Simulation summary

1. tetragonal MgCdS₂ in No. 115: r²SCAN bulk modulus 60 GPa
2. tetragonal Li₄Zn₂GaAl in No. 115: r²SCAN bulk modulus 50 GPa
3. tetragonal B₄CN₂ in No. 141: GGA-PBEsol bulk modulus 319 GPa
4. rhombohedral YThSbAs in No. 160: r2SCAN+rVV10 bulk modulus 85 GPa